DFT results

| Crystal | System | Theory | Remark | Result |
|---|---|---|---|---|
| bulk AlAs (F-43m) in which 1.56% of the arsenic sites are occupied by germanium (impurity density 3.4×10²⁰ cm⁻³) | periodic array of neutral dopants, at the undoped r2SCAN lattice, no spin-orbit coupling | r²SCAN | not checked against measurements; its carriers are neither clearly free nor bound | doping-induced conduction band edge shift (aligned at the host cores) 0.021 eV; remaining spectral weight at the bottom of the conduction band 100 %; Ge character of the CBM 0.5 % |
| HfS2, P-3m1 phase, with 2.08% of S replaced by As (6.2 × 10^20 cm^-3) | bulk layered crystal, periodic array of neutral dopants, at the undoped r2SCAN+rVV10 lattice, no spin-orbit coupling | r²SCAN on r²SCAN+rVV10 geometries | not checked against measurements | doping-induced conduction band edge shift (aligned at the host cores) 0.018 eV; remaining spectral weight at the bottom of the conduction band 99 %; As character of the CBM 0.2 %; spin splitting at the bottom of the conduction band (E_minority − E_majority) 0.009 eV |
| germanium (space group Fd-3m) substitutionally doped with oxygen to 3.4×10²⁰ atoms/cm³ (0.781 atomic percent) | periodic array of neutral dopants, at the undoped r2SCAN lattice, site symmetry mm2, no spin-orbit coupling, conduction band edge taken at L | TASK on r²SCAN geometries | not checked against measurements; another form is close in energy, and other methods may prefer it; its carriers are neither clearly free nor bound | doping-induced conduction band edge shift (aligned at the host cores) 0.022 eV; remaining spectral weight at the bottom of the conduction band 89 %; O character of the CBM 0.2 % |